Computed values

CaNiGaSi (R3m) by r2SCAN meta-GGA => width of the energy range where the principal components of Re ε differ in sign 0.00 eV, average interband ε₂ between 800 and 2500 nm 17
Au₂Zr₃ (P4/mmm, no. 123) by r2SCAN meta-GGA => width of the energy range where the principal components of Re ε differ in sign 0.00 eV, average interband ε₂ between 800 and 2500 nm 47